Computed values

Crystal	System	Method	Mean total intrinsic atomic orbital charge on the outer waters [e]
aqueous [MoO(OH)(H2O)4]²⁺	octahedral, doublet	ωB97M-V/SMD//B3LYP-D4 with 12 explicit outer waters	0.79
aqueous [Pd(OH)4(H2O)2]	octahedral, singlet	ωB97M-V/SMD//B3LYP-D4 with 12 explicit outer waters	-0.01
water-solvated C6H18N4	singlet; ligand, in any protonation state: triethylenetetramine	ωB97M-V/SMD//B3LYP-D4 with 12 explicit outer waters	-0.44
[Sn(OH)(H2O)3]⁺(aq)	seesaw geometry, singlet state	ωB97M-V/SMD//B3LYP-D4 with 12 explicit outer waters	0.25